Formula	System	Method	Remark	Δ(V_vac,top − V_vac,bottom) [mV]	Magnitude of ΔP_2D/2 on switching (out-of-plane dipole per unit area) [pC/m]
bilayer of H-WSTe (Te-W-S from the bottom) on H-WSTe (S-W-Te from the bottom) sliding from AbA BcB to AbA CaC stacking	stacking sequence read from the bottom up, capital letters denote anions	HSE06-D3(BJ) on r2SCAN+rVV10 geometries	not checked against measurements	33.7	0.149
bilayer of H-MoSTe (S-Mo-Te from the bottom) sliding from AbA BaB to AbA CbC stacking	stacking sequence read from the bottom up, capital letters denote anions	optB86b-vdW	not checked against measurements; rough, as the gap is nearly or fully closed	-29.4	0.130
antiparallel bilayer of ZnBr2 in the CdI2 structure undergoing interlayer sliding from AbC AcB to AbC BaC stacking	stacking sequence read from the bottom up, capital letters denote anions	HSE06-D3(BJ) on r2SCAN+rVV10 geometries	not checked against measurements	-1.8	0.008
bilayer of GaSe-type GaInTe2 (Te-Ga-In-Te from the bottom) on GaSe-type GaInTe2 (Te-In-Ga-Te from the bottom) sliding from AbbA BccB to AbbA CaaC stacking	stacking sequence read from the bottom up, capital letters denote anions	HSE06-D3(BJ) on r2SCAN+rVV10 geometries	not checked against measurements	87.7	0.388
bilayer of GaSe-type Ga2SSe (S-Ga-Ga-Se from the bottom) on PtSe2 sliding from AbC AbbA to AbC BccB stacking	stacking order: bottom → top, anions: uppercase, in-plane lattices: strained to match	HSE06-D3(BJ) on r2SCAN+rVV10 geometries	not checked against measurements	-71.4	0.316
SnSSe on HfSe2 with the Se plane at the interface (Se-Sn-S upward), sliding from AbC AbC to AbC BcA stacking	stacking order: bottom → top, anions: uppercase, in-plane lattices: strained to match	HSE06-D3(BJ) on r2SCAN+rVV10 geometries	not checked against measurements	-50.0	0.221
a parallel bilayer of H-WTe2 on PtS2 sliding from AbC AbA to AbC BcB stacking	sites lettered from the bottom, anions in capitals, strained to a common lattice	HSE06-D3(BJ) on r2SCAN+rVV10 geometries	not checked against measurements	-39.2	0.174